* SiC (space group P6<sub>3</sub>mc), 4H, (0001)[2-1-10] shear, all other stress components relaxed: GGA-PBEsol true (Cauchy) shear stress when sheared by 1.4% 2.20 GPa, true (Cauchy) shear stress when sheared by 3.5% 5.46 GPa, true (Cauchy) shear stress when sheared by 7% 10.7 GPa, true (Cauchy) shear stress when sheared by 10.5% 15.6 GPa, true (Cauchy) shear stress when sheared by 14% 20.0 GPa, true (Cauchy) shear stress when sheared by 17.5% 23.7 GPa
* RuAl (space group Pm-3m), shear plane (110), shear direction [001], isotropic tension held at 2 GPa, remaining stresses relaxed, with the hydrostatically expanded crystal as the stress and strain reference: r²SCAN (remark: run without spin, though a magnetic state lies lower at the highest stress; past the first instability in r2SCAN) true (Cauchy) shear stress when sheared by 21% 18.1 GPa, true (Cauchy) shear stress when sheared by 22.7% 18.2 GPa, true (Cauchy) shear stress when sheared by 24.5% 18.1 GPa, true (Cauchy) shear stress when sheared by 28% 17.6 GPa
* Mo (space group Im-3m), sheared along [-1-11] on (112), cell otherwise free to relax: RPBE true (Cauchy) shear stress when sheared by 19.2% 14.7 GPa, true (Cauchy) shear stress when sheared by 21% 14.1 GPa
* TiN (space group Fm-3m), in shear on (111) along [-1-12], other stresses relaxed: RPBE (remark: past the first instability in r2SCAN) true (Cauchy) shear stress when sheared by 17.5% 24.5 GPa, true (Cauchy) shear stress when sheared by 21% 25.9 GPa, true (Cauchy) shear stress when sheared by 24.5% 26.0 GPa, true (Cauchy) shear stress when sheared by 28% 25.1 GPa
* Si (space group Fd-3m), ordered alloy with arsenic at a site fraction x = 1/8 on the silicon sublattice, charge-neutral Si<sub>7</sub>As cell with P-43m symmetry, sheared on the (111) plane in the [11-2] direction, remaining stresses relaxed to zero: r²SCAN true (Cauchy) shear stress when sheared by 21% 4.30 GPa, true (Cauchy) shear stress when sheared by 24.5% 5.23 GPa, true (Cauchy) shear stress when sheared by 28% 6.19 GPa, true (Cauchy) shear stress when sheared by 31.5% 7.08 GPa, true (Cauchy) shear stress when sheared by 35% 7.66 GPa, true (Cauchy) shear stress when sheared by 38.5% 7.85 GPa
* Pt (space group Fm-3m), sheared along [001] on (110), cell otherwise free to relax: GGA-PBEsol (remark: sensitive to the electronic smearing) true (Cauchy) shear stress when sheared by 1.4% 1.00 GPa, true (Cauchy) shear stress when sheared by 3.5% 2.49 GPa
* GaAs (space group F-43m), ordered alloy with beryllium at a site fraction x = 1/8 on the gallium sublattice, charge-neutral Ga<sub>7</sub>BeAs<sub>8</sub> cell with F-43m symmetry, sheared on the (111) plane in the [11-2] direction, remaining stresses relaxed to zero: GGA-PBEsol true (Cauchy) shear stress when sheared by 21% 4.55 GPa, true (Cauchy) shear stress when sheared by 24.5% 4.92 GPa, true (Cauchy) shear stress when sheared by 28% 5.19 GPa, true (Cauchy) shear stress when sheared by 31.5% 5.30 GPa, true (Cauchy) shear stress when sheared by 35% 5.24 GPa, true (Cauchy) shear stress when sheared by 38.5% 5.08 GPa
* Ir (space group Fm-3m), sheared along [001] on (110), cell otherwise free to relax: GGA-PBEsol true (Cauchy) shear stress when sheared by 1.4% 3.96 GPa, true (Cauchy) shear stress when sheared by 3.5% 9.83 GPa, true (Cauchy) shear stress when sheared by 7% 19.2 GPa, true (Cauchy) shear stress when sheared by 10.5% 27.8 GPa
* Rh (space group Fm-3m), under a constant hydrostatic pressure of 8 GPa, in shear on (111) along [11-2], other stresses relaxed, stress and strain counted from the hydrostatic state: GGA-PBEsol true (Cauchy) shear stress when sheared by 15.7% 15.1 GPa, true (Cauchy) shear stress when sheared by 17.5% 14.9 GPa, true (Cauchy) shear stress when sheared by 21% 12.9 GPa
* Ge (space group Fd-3m), sheared along [100] on (001), cell otherwise free to relax: GGA-PBEsol true (Cauchy) shear stress when sheared by 1.4% 0.82 GPa, true (Cauchy) shear stress when sheared by 3.5% 2.04 GPa, true (Cauchy) shear stress when sheared by 7% 4.04 GPa, true (Cauchy) shear stress when sheared by 10.5% 5.66 GPa, true (Cauchy) shear stress when sheared by 14% 6.90 GPa, true (Cauchy) shear stress when sheared by 17.5% 7.89 GPa
* MoSi<sub>2</sub> (space group I4/mmm), C11b crystal, shear plane (110), shear direction [1-11], cell otherwise free to relax: r²SCAN true (Cauchy) shear stress when sheared by 21% 30.2 GPa, true (Cauchy) shear stress when sheared by 24.5% 31.3 GPa, true (Cauchy) shear stress when sheared by 28% 30.9 GPa, true (Cauchy) shear stress when sheared by 31.5% 28.8 GPa
* Nb (space group Im-3m), in shear on (110) along [1-11], other stresses relaxed: GGA-PBEsol true (Cauchy) shear stress when sheared by 1.4% 0.50 GPa, true (Cauchy) shear stress when sheared by 2.4% 0.73 GPa, true (Cauchy) shear stress when sheared by 3% 0.79 GPa, true (Cauchy) shear stress when sheared by 3.5% 0.83 GPa, true (Cauchy) shear stress when sheared by 5.2% 1.42 GPa, true (Cauchy) shear stress when sheared by 7% 2.25 GPa
* AlN (space group P63mc), ordered alloy with S on 1 of 8 N sites, wurtzite structure, neutral Al8N7S cell of symmetry P3m1, in shear on (10-10) along [-12-10], other stresses relaxed: r²SCAN (remark: run without spin, though a magnetic state lies lower at the highest stress) true (Cauchy) shear stress when sheared by 21% 17.9 GPa, true (Cauchy) shear stress when sheared by 22.8% 18.0 GPa, true (Cauchy) shear stress when sheared by 24.5% 17.8 GPa, true (Cauchy) shear stress when sheared by 28% 15.7 GPa
* AuAl<sub>2</sub> (space group Fm-3m), fluorite, sheared on the (001) plane in the [100] direction, all other stresses relaxed to zero: r²SCAN true (Cauchy) shear stress when sheared by 1.4% 0.74 GPa, true (Cauchy) shear stress when sheared by 3.5% 1.82 GPa, true (Cauchy) shear stress when sheared by 7% 3.42 GPa, true (Cauchy) shear stress when sheared by 10.5% 3.99 GPa, true (Cauchy) shear stress when sheared by 14% 4.84 GPa
* MgO (space group Fm-3m), sheared along [001] on (110), cell otherwise free to relax: GGA-PBEsol (remark: past the first instability in r2SCAN) true (Cauchy) shear stress when sheared by 31.5% 40.1 GPa, true (Cauchy) shear stress when sheared by 33.5% 40.4 GPa, true (Cauchy) shear stress when sheared by 34.2% 40.4 GPa, true (Cauchy) shear stress when sheared by 35% 40.1 GPa, true (Cauchy) shear stress when sheared by 35.9% 39.7 GPa, true (Cauchy) shear stress when sheared by 36.8% 38.6 GPa
* W (space group Im-3m), sheared along [001] on (110), cell otherwise free to relax: r²SCAN true (Cauchy) shear stress when sheared by 21% 25.4 GPa, true (Cauchy) shear stress when sheared by 24.5% 27.9 GPa, true (Cauchy) shear stress when sheared by 28% 29.5 GPa, true (Cauchy) shear stress when sheared by 31.5% 30.3 GPa, true (Cauchy) shear stress when sheared by 35% 30.0 GPa, true (Cauchy) shear stress when sheared by 38.5% 28.2 GPa
* Au (space group Fm-3m), in shear on (110) along [001], other stresses relaxed: RPBE true (Cauchy) shear stress when sheared by 1.4% 0.29 GPa, true (Cauchy) shear stress when sheared by 3.5% 0.73 GPa, true (Cauchy) shear stress when sheared by 7% 1.33 GPa
* TaN (space group P-6m2), WC-type structure, under a constant hydrostatic pressure of 8 GPa, in shear on (0001) along [1-100], other stresses relaxed, stress and strain counted from the hydrostatic state: r²SCAN true (Cauchy) shear stress when sheared by 17.5% 31.4 GPa, true (Cauchy) shear stress when sheared by 19.2% 30.5 GPa, true (Cauchy) shear stress when sheared by 21% 28.8 GPa